Calculated properties

InTe (#160), ultrathin sheet, number of layers: 1 by r2SCAN => electron effective mass m* 0.35 m_e
Li3VO4 (Pmn21) by PBE+U (remark: doubtful) => electron effective mass m* 7.37 m_e
CdI2-type HfS2 by GLLB-SC => electron effective mass m* 0.63 m_e
ZnCdSnO4 (#26) by RPBE => electron effective mass m* 0.17 m_e
LiSrAl3P4 (P-43m) by PBEsol => electron effective mass m* 0.21 m_e
delta-GaSe (P63mc) by PBE+D3(BJ) => electron effective mass m* 0.11 m_e [measured: GaSe (phase not stated): electron mass = 0.5 m_e (in the basal plane)]
PbSnS2 (P21/m), sheet, 2 layers by rev-vdW-DF2 (remark: doubtful) => electron effective mass m* 1.45 m_e
Al3AsP2O12 (C2) by PBE => electron effective mass m* 0.85 m_e